With PBEsol, we obtain for a freestanding 0.68 nm thick membrane with (111) surface orientation, made of platinum (Pt) (Fm-3m) (3 atomic layers, with 7.5 H atoms/nm² adsorbed in an ordered layer on the top face) (remark: not checked against measurements) a surface binding energy per adsorbed H atom with respect to ½ H2 (negative if favourable, not ZPE-corrected) of -0.68 eV.